reaction Mo(EtCp)* + O* → Mo(cyclo[C(CHCH3)CHCHCHCH])* + OH* on Mo(110) by RPBE//rev-vdW-DF2 (remark: the barrier may be too low, as DFT didn't follow the whole path) -> activation energy relative to the separately adsorbed reactants 1.44 eV
reaction Ru(Me-amd)2(CO)2* + O* → Ru(CH3NC(CH3)NCH2)(Me-amd)(CO)2* + OH* on Ru(0001), Me-amd: N,N'-dimethylacetamidinate by optB88-vdW//rev-vdW-DF2 (remark: the same calculation in rev-vdW-DF2 missed its lab check) -> activation energy relative to the separately adsorbed reactants 1.71 eV